DFT results

GaGe₂Te [P3̄m1] by r²SCAN+D4 -> smallest energy separation to the next band among states near the valence band maximum 0.34 eV, hole effective mass in the lightest direction 0.09 m₀, maximum eigenvalue of the hole effective-mass tensor 0.81 m₀, splitting between the top two valence bands at the VBM 0.44 eV, average effective mass of the heavier carrier 0.23 m₀, electron–hole directional contrast 12.0